Compound & Space group & Case & Method & Remark & Result \\
\hline
bare aluminum (111) substrate & - & band of the skeletal bend at C bonded to O and Ru (mixed with the skeletal bend at Ru bonded to three Al and six C; the 3rd highest in wavenumber of 3 such; one mode per cell) at the reacting site after the step Ru(dmbd)(CO)3 → Ru(dmbd)(CO)2* + CO* (dmbd = 2,3-dimethylbutadiene), supercell cross-section 1.1 nm² & r2SCAN+rVV10 & the product may have lower forms & share of the named motion in the band 50 % \\
gaseous WF5(NEtMe) & - & name: (ethylmethylamido)pentafluorotungsten & binary-encounter-Bethe (BEB) theory on G0W0 levels//ωB97X-D3(BJ) & not checked against measurements & total electron-impact ionization cross section at 100 eV 20.1 Å²; total electron-impact ionization cross section at 200 eV 17.5 Å²; total electron-impact ionization cross section at 500 eV 11.1 Å²; total electron-impact ionization cross section at 1000 eV 6.93 Å² \\
interstitial H near the interface of ZrO$_{2}$/SiO$_{2}$ on Si(001) & - & 1.0 Å into the amorphous ZrO2 from interface 3, the second interface of SiO2 with ZrO2, bonded to 1 O at charge +1, bonded to 2 Zr at charge -1, Fermi level at the VBM of Si, against H2 molecules & r2SCAN & one site in one model; not checked against measurements & formation energy (charge +1) 0.19 eV \\
4H-silicon carbide & - & beryllium-gallium pair ($\mathrm{Be_{Si}}$–$\mathrm{Ga_{Si}}$), 4H polytype, charge 0, spin 1/2, on the hexagonal site of Si and the hexagonal site of Si, about C1 symmetry, nucleus: C with 1 Be at 1.83 Å, 2 Si at 1.84 to 1.86 Å and 1 Ga at 2.09 Å, 3.1 Å from the atom with the most spin & r2SCAN on HSE06 geometries & not fully relaxed; probably depends on the cell's size & net spin on the atom (in its Voronoi cell) 0.064 electrons \\
quartz (silica) & P3$_{2}$21 & silicon-site iridium, charge -1, spin 1, about C2 symmetry, nucleus: Ir with 4 O at 1.94 to 1.95 Å, part of the defect and with the most spin & DD-PBE0 on HSE06 geometries & - & net spin on the atom (in its Voronoi cell) 1.500 electrons \\
(0001) surface of GaN with an F : top-Ga ratio of 3 : 4 & - & ligand transfer F* + Hhfac → hfac* + HF, which hands hfac to a top Ga atom (originally bonded to 3 N and 3 F), 1.40 nm^2 surface supercell & transition-state theory on rev-vdW-DF2//r2SCAN+rVV10 & r2SCAN+rVV10 missed its lab check on barriers; a higher saddle may lie on the way; other bonds change too; the polar slab has an unscreened field; the products lie above the transition state & log10 of the rate constant of crossing the barrier in s⁻¹ (from the adsorbed state, 150 °C) 8.1; log10 of the rate constant of crossing the barrier in s⁻¹ (from the adsorbed state, 250 °C) 8.9; log10 of the rate constant of crossing the barrier in s⁻¹ (from the adsorbed state, 350 °C) 9.5 \\
S-Ga-Ga-Se-Se-Ga-Ga-S (bottom to top) Ga$_{2}$SSe bilayer of GaSe-type layers in AbbA BccB stacking & - & sites labeled bottom to top, uppercase for anions and lowercase for cations & rev-vdW-DF2 & not checked against measurements; sensitive to the choice of valence shells & interlayer spacing between the facing atomic planes 3.245 Å \\
wurtzite aluminum nitride & - & boron-vacancy pair ($\mathrm{B_{Al}}$–$\mathrm{Va_{N}}$), M$_{tot}$ = 0 μ_B at q = +3, M$_{tot}$ = 1 μ_B at q = +2 & DD-r2SCAN & - & transition level above valence band (+3/+2) 1.80 eV; transition level below conduction band (+3/+2) 4.85 eV \\